Simulation summary

With PET-OMat-S+D3(BJ) (machine-learned potential), we obtain for o-hafnium oxide (Pca21, #29) ([001] axis strained uniaxially by -0.75%) a strain-induced change in total energy of 0.656 meV atom⁻¹ and a longitudinal stress in uniaxial tension (+) or compression (−) of -2.545 GPa. Calculations on AuCr4GeC2 (P-6m2, #187) with r²SCAN yield a lowest optical phonon frequency at Γ (imaginary shown as negative) of 59.15 cm⁻¹. Calculations on Zn7PbO8 (P3m1, #156) with r²SCAN yield a mean atomic volume of 13 A^3/atom. Calculations on Ni2Co5Mn3 (P3m1, #156) with GGA-PBEsol (remark: doubtful) yield a formation energy per atom of 0.0 eV atom⁻¹. With PET-MAD-S 1.6 (machine-learned potential), we obtain for ordered MgS0.5Se0.25Te0.25 (I-42m, #121) (remark: without LO-TO splitting) a highest-frequency Γ mode without LO–TO splitting of 318 cm⁻¹. Calculations on Sc3As2Se (P63/mmc) (-3% uniaxial strain along [0001]) with GGA-PBEsol yield a DOS within ~0.4 eV of E_F of 0.294 states/eV per atom, a strain-induced change in total energy of 7.127 meV atom⁻¹ and a longitudinal stress in uniaxial tension (+) or compression (−) of -3.761 GPa. Calculations on Hf6PtSn (P-3) with PET-MAD-S 1.6 (machine-learned potential) yield a formation energy per atom of -0.4 eV atom⁻¹. With HISS, we obtain for NbAu (P4/mmm) (-1% biaxial strain in the (001) plane) a calculated band gap E_g of 0.0 eV. With HSE06, we obtain for A15 SnV3 ([111] axis strained uniaxially by -2.4%) a DOS within ~0.2 eV of E_F of 0.816 states/eV per atom, a strain-induced change in total energy of 0.970 meV atom⁻¹ and a longitudinal stress in uniaxial tension (+) or compression (−) of -1.302 GPa. With r²SCAN, we obtain for Ga6Pt2Mo2Nb (Cm, #8) a ρ of 10.67 g/cm³, a mean nearest-neighbour distance of 2.596 angstrom, a lattice parameter a of 9.813 angstrom, a b-axis lattice constant of 2.994 angstrom, a c-axis lattice parameter of 11.98 angstrom and a conventional-cell β of 104.8 degrees. With optB86b-vdW, we obtain for Sc2InSe (R3m) (on the lattice of Sc2InS) a DOS within ~0.2 eV of E_F of 0.641 states/eV per atom and an average band velocity magnitude at E_F of 3.431 10⁵ m/s. Calculations on ZnSiPAs (Cc, #9) with r²SCAN yield a B_0 of 86 GPa. Calculations on V3Ge (Pm-3n, #223) (constrained to the V3Sn lattice) with r²SCAN yield a mean nearest-neighbour distance of 2.540 angstrom and an average of the 12 shortest interatomic distances from the Ge site of 2.759 angstrom. With PBEsol+DMFT, we obtain for WRu4Al3 (I4/mmm) a maximum long-time d-shell magnetic moment in the paramagnetic phase of 0.049 μB, a largest instantaneous d-shell magnetic moment of 1.421 μB and a mass enhancement factor of 1.098. With r²SCAN, we obtain for Hf3Si4C2Ge5 (R3m) a mean atomic volume of 19 A^3/atom. With r²SCAN, we obtain for CdHfO3 (cadmium hafnate) (R-3, #148) a mean atomic volume of 13 A^3/atom.